Simulation summary

At the GGA-PBEsol level, Ta2CN in P-3m1 shows an atomic volume of 10.7 A^3/atom.
According to MACE-MPA-0 (machine-learned potential), TaNbRuCo3 in R3m (+1.6% biaxial strain in the (11-20) plane) has a strain energy of 6.655 meV atom⁻¹ and a half-trace of the in-plane stress tensor (compression negative) of 4.778 GPa.
According to HSE, LiSeAsTe in Cm has a calculated direct band gap of 0.516 eV.
At the evGW@r²SCAN level, okayamalite (Ca2B2SiO7) (-2% [100] uniaxial strain) shows a calculated direct band gap of 9.573 eV.
According to GGA-PBEsol, Ba2Ca2Cu4BiSb3 in Cm has a formation energy per atom of -0.66 eV/atom.
According to PET-OMat-S (machine-learned potential), MoMnIrGe in F-43m has a polycrystalline longitudinal sound velocity of 5.282 km/s, a polycrystalline transverse sound velocity of 2.729 km/s and a θD from elastic constants of 376.1 K.
According to r²SCAN, LaSc3As4Se4 in Pm has an atomic volume of 21.4 A^3/atom.
According to r²SCAN, Fe3Co5 in Pmm2 (using the Ir3Co5 cell parameters) has a calculated electronic band gap of 0.00 eV.
At the r²SCAN level, SrPdZnAs2 in I-4m2 shows a formation energy per atom of -0.73 eV/atom.
According to r²SCAN, Ni2In3 in P-3m1 (-1.5% [11-20] uniaxial strain) has a density of states within about 0.2 eV of the Fermi energy of 0.311 states/eV per atom, a strain energy of 1.522 meV atom⁻¹ and a uniaxial stress (+ tensile, − compressive) of -1.896 GPa.
At the r²SCAN-L level, Ti2BN in Cmcm (+3% uniaxial strain along [010]) shows a density of states within about 0.2 eV of the Fermi energy of 0.393 states/eV per atom.
According to evGW@r²SCAN, HfSnW2O10 in Cm (on the lattice of HfVW2O10) has a calculated direct band gap of 2.328 eV.